First-principles data

[HSE06 hybrid DFT] InAu₃Sn₃ (R3̄, no. 148), (101̄1) slab, thickness t = 13.1 Å: density of states within about 0.2 eV of the Fermi energy = 0.373 states/eV per atom
[r2SCAN+rVV10] FePtNi2 (I-4m2): density of states within about 0.2 eV of the Fermi energy = 0.847 states/eV per atom, average v_F = 2.859 10⁵ m/s, spin polarization P close to the Fermi level = -66.17 %, maximum local spin moment = 3.262 μB
[optB88-vdW] Ir₅Co₄ (I4/mmm, no. 139) (remark: not the ground state): density of states within about 0.2 eV of the Fermi energy = 1.466 states/eV per atom, spin polarization P close to the Fermi level = 0.41 %, maximum local spin moment = 1.334 μB
[mBEEF] Ta₂CN (Cmc2₁, no. 36): density of states within about 0.2 eV of the Fermi energy = 0.494 states/eV per atom
[BEEF-vdW] HfZrB4 (P6/mmm), (11-20) surface, 4.7 Å film: density of states within about 0.2 eV of the Fermi energy = 0.403 states/eV per atom
[DFT-LDA] NbIrIn (P-62m), (10-10) surface, 20.0 Å film: density of states within about 0.2 eV of the Fermi energy = 0.555 states/eV per atom
[DFT (PBEsol)] La₂In (Pnma, no. 62), (001) slab, thickness t = 19.5 Å (remark: doubtful: the cells may differ in a second way, such as a distortion that only some of them made, so their differences needn't come from the stated change): density of states within about 0.2 eV of the Fermi energy = 1.169 states/eV per atom
[DFT (PBEsol)] LaYRuPd (F4̄3m, no. 216): density of states within about 0.2 eV of the Fermi energy = 0.595 states/eV per atom, average v_F = 3.570 10⁵ m/s, Hill shear modulus = 23.10 GPa, E_VRH = 64.42 GPa, elastic modulus C11 = 135.6 GPa, elastic modulus C12 = 84.46 GPa
[r2SCAN meta-GGA] Ni₆Zn₈Ga (R3̄, no. 148), (101̄1) slab, thickness t = 11.1 Å: density of states within about 0.2 eV of the Fermi energy = 0.503 states/eV per atom
[DFT (PBEsol)] SrAgAl2Si (Imm2), (010) surface, 6.6 Å film: density of states within about 0.2 eV of the Fermi energy = 0.421 states/eV per atom
[DFT (PBEsol)] SrLa₂Ag (P4mm, no. 99), (110) slab, thickness t = 10.6 Å: density of states within about 0.2 eV of the Fermi energy = 1.180 states/eV per atom
[BLYP] PdAg3 (Pmmn), (100) surface, 7.0 Å film (remark: doubtful): density of states within about 0.2 eV of the Fermi energy = 0.343 states/eV per atom
[HSE06 hybrid DFT] Nb5Te (Cmmm), (010) surface, 6.9 Å film: density of states within about 0.2 eV of the Fermi energy = 0.631 states/eV per atom
[r2SCAN meta-GGA] ZrFe4Si2 (P42/mnm), (100) surface, 6.8 Å film: density of states within about 0.2 eV of the Fermi energy = 0.483 states/eV per atom, spin polarization P close to the Fermi level = -26.58 %, maximum local spin moment = 3.007 μB
[rev-vdW-DF2] La2AsSe (I41/amd), (001) surface, 9.1 Å film: density of states within about 0.2 eV of the Fermi energy = 0.383 states/eV per atom
[r2SCAN meta-GGA] Co₆BSn₂ (Fm3̄m, no. 225) (remark: doubtful): density of states within about 0.2 eV of the Fermi energy = 0.632 states/eV per atom, spin polarization P close to the Fermi level = -49.54 %